Simulation summary

the aqueous conversion of [Ti(C2H4NO2)2(OH)2] (distorted octahedral, singlet, ligand bound by 2 amine N and 2 carboxyl O) to [TiO(C2H4NO2)(C2H5NO2)(OH)] (trigonal bipyramidal, singlet, ligand bound by 1 amine N and 2 carboxyl O, protonated at amine N), balanced by liquid water; ligand, in any protonation state: glycinate by r2SCAN-D4/SMD//B3LYP-D4 with no outer waters (remark: not checked against measurements) -> standard Gibbs free energy change at 25 °C 15.2 kJ mol⁻¹
the gas-phase protolysis AlF3 + (CH3)2NNH2 → Al(CH3N(CH3)NH)F2 + HF by PBE0-D3(BJ)//ωB97X-D3(BJ) -> 298 K reaction enthalpy 52.2 kJ mol⁻¹
an O vacancy with added 2 F near the interface of Si4O5N2 on Si(001), 0.3 Å into the amorphous Si4O5N2 from interface 1 by DFT-r2SCAN (remark: one site in one model; not checked against measurements) -> E_bind(2 F) referenced to free atoms, positive for binding, q = 0 for both initial and final states 10.20 eV, binding energy (positive if bound) relative to 2 free F atoms (Fermi level at the VBM of Si) 10.20 eV, binding energy (positive if bound) relative to 2 free F atoms (Fermi level at mid-gap of Si) 10.20 eV, binding energy (positive if bound) relative to 2 free F atoms (Fermi level at the CBM of Si) 10.20 eV
gas-phase ion-pair formation e⁻ + SnMe(NH2)3 → Sn(NH2)3⁺ + CH3⁻ + e⁻ by r2SCAN-D4//ωB97X-D3(BJ) (remark: not checked against measurements; a structure keeps a stray imaginary mode) -> thermodynamic threshold energy at 0 K 9.33 eV
amorphous WO3 with 4.1 OH per nm² (a model of tungsten's native oxide), carrying the product of O-H* + MoO2Cl2 → O-MoO2Cl* + HCl, reaction MoO2Cl* + H2 → (MoO2Cl·H2)* (with its H-H bond parted), 1.46 nm² supercell by HSE06-D3(BJ)//r2SCAN+rVV10 (remark: not checked against measurements; one patch of a glass that a learned potential made; the path was followed in a higher electronic state; the precursor's own reaction is doubtful) -> reaction energy to the adsorbed products, relative to the separated reactants -0.53 eV
wurtzite GaN with Zn on 16.7% of the cation sites and Zr on 16.7% of the cation sites, (0001) film at -2% biaxial strain, one quasi-random Ga32Zn8Zr8N48 cell, single domain by DFT (LDA) (remark: the same calculation in r2SCAN+rVV10 missed its lab check) -> d33,f along the film normal 4.45 pm/V
reaction Ni(tmeda)Cl2* → Ni(tmeda)Cl* + Cl* on Ni/Si-terminated NiSi(111), tmeda: tetramethylethylenediamine by r2SCAN+rVV10//rev-vdW-DF2 (remark: this method puts whole depositions too far uphill; may be bound too weakly, as this method favours another spin) -> surface reaction energy ΔE, each adsorbate in its own cell -2.00 eV
cubic InP (indium phosphide) (F-43m, #216), Sn_P at the ISF on the (111) plane, in the q = -1 charge state by r2SCAN (VASP) -> QTAIM charge of Sn in the site adjacent to the fault plane -0.3 e, minimum Sn–In separation for the site nearest the fault plane 2.696 Å, distance of the Sn atom from its nominal position when occupying the site nearest the fault plane 0.02 Å, Bader charge of Sn far from the fault -0.3 e, minimum Sn–In distance far from the fault plane 2.695 Å, off-center displacement of Sn far from the fault 0.00 Å
gaseous IrFCl3, name: trichlorofluoroiridium by ωB97M-V without VV10//ωB97X-D3(BJ) -> μ_tot 1.27 D
bare TiN(100), reaction Ru(EtCp)(dmpd) → Ru(EtCp)* + dmpd* (Ru(EtCp)(dmpd) = (2,4-dimethylpentadienyl)(ethylcyclopentadienyl)ruthenium) at a full inhibitor layer of acetic acid (bound by AcOH → C2H3O2* + ½ H2; 5.6 per nm²), less one molecule per cell,, 1.78 nm² cell by rev-vdW-DF2//r2SCAN+rVV10 (remark: not checked against measurements; a product has no bond to the surface, and might desorb) -> reaction energy to the adsorbed products, relative to the separated reactants 0.71 eV
wet-etch step in which aqueous F⁻ breaks the Si-Sn bond of the SiGeSn cluster model SiH3-SnH3, 1 M etchant, 3 more waters treated explicitly, associative channel by PBE0-D3(BJ)/SMD//B3LYP-D4 (remark: this method missed its lab check; the change with temperature is unreliable) -> log10 k (Eyring, per bond, k in s⁻¹, 80 °C, 1 M etchant) 1.7
reaction Mo(N(CH3)2)4* → Mo(N(CH3)2)3* + N(CH3)2* on Si-terminated tetragonal MoSi2(112) by harmonic transition-state theory on RPBE//rev-vdW-DF2 (remark: the path may rise further; the barrier may be too low, as DFT didn't follow the whole path; only an estimate, as no saddle converged) -> log10 of the reverse rate constant in s⁻¹ at 300 °C, per site at unit coverages -20.3, base-10 logarithm of the reactive sticking coefficient at 300 °C -16.4
Al (Fm-3m), Ti-S pair (Ti on Al's site and S off-centre on a vacant Al site), 108-site supercell, 2.42 Å apart, on lattice sites 2.82 Å apart, sharing 4 host neighbours, S beside 5 Al by DFT-r2SCAN -> closest S-Al contact 2.55 Å, offset Δr(S) from the lattice site 0.46 Å
gas-phase reaction InMe2(NC4H8) → InMe2 + NC4H8, NC4H8: pyrrolidino by ωB97M-V//PBE0-D3(BJ) (remark: not checked against measurements) -> bond-breaking enthalpy at 298 K 257.9 kJ mol⁻¹, Gibbs free energy of reaction at 298 K and 1 bar 205 kJ mol⁻¹, Gibbs free energy of reaction at 500 K and 1 bar 165 kJ mol⁻¹, Gibbs free energy of reaction at 700 K and 1 bar 126 kJ mol⁻¹
Cl occupying the oxygen site in underdense a-InGaZnO4 (ρ = 5.53 g cm⁻³), oxygen site, original nearest neighbors: Ga 1.85 Å, Zn 1.93 Å, In 2.14 Å by DFT-HSE06 (remark: a learned potential made the glass; not checked against measurements; one site in one model; the ion has left its site, so it's more like an interstitial near a neutral vacancy; includes a lasting rearrangement of the glass) -> E_CBM - E(1+/1-) -0.24 eV
Si (silicon), substitutional N dopant, charge state -1, off-center N, free-carrier scattering neglected, defect concentration 1×10²⁰ cm⁻³ by HSE06 (partly with r2SCAN force constants) + T-matrix and Boltzmann transport (remark: the same calculation in r2SCAN missed its lab check on dopants that give free carriers; from a small supercell, whose images affect the defect strongly) -> average inverse phonon lifetime due to defects at 1 THz 0.41 ns⁻¹, average inverse phonon lifetime due to defects at 1.5 THz 2.8 ns⁻¹, average inverse phonon lifetime due to defects at 2 THz 15 ns⁻¹, average inverse phonon lifetime due to defects at 3 THz 230 ns⁻¹, average inverse phonon lifetime due to defects at 4 THz 87 ns⁻¹, average inverse phonon lifetime due to defects at 6 THz 130 ns⁻¹